Computed values

vdW-DF-cx gives MgHgZnSe3 (space group P63mc) (at 6 GPa) a hole mass (harmonic mean over directions) of 0.282 m_e.
MS0 predicts that SrTa₂O₆ (strontium tantalum oxide) (space group P3̄1m) ((101̄0) biaxial strain, ε∥ = +2.4%, ε⊥ = 0) has an electron effective mass of 2.53 electron masses.
DFT-HSE06 predicts that Bi₂TeO₆ (space group Cmce) has a computed smallest direct gap of 2.562 eV and a median energy of the optical transitions of 7.892 eV.
SG4 gives intermetallic V₆WFe (space group Amm2) ((001) biaxial strain, ε∥ = +1%, ε⊥ = 0) a density of states within about 0.2 eV of the Fermi level of 1.108 states/eV per atom.